DFT results

We ran r2SCAN meta-GGA on Ni2PdTe4 in Fd-3m, #227 and found that its compression modulus is 81 GPa.

When Ge7MoTe16 in I-4, #82 is calculated with r2SCAN+rVV10, the compression modulus is 19 GPa.

When AgO4ScSr2 in P4/mmm, #123 is calculated with r2SCAN meta-GGA, the compression modulus is 96 GPa.

We ran r2SCAN meta-GGA on GeSc2Te in R-3m, #166 and found that its compression modulus is 72 GPa.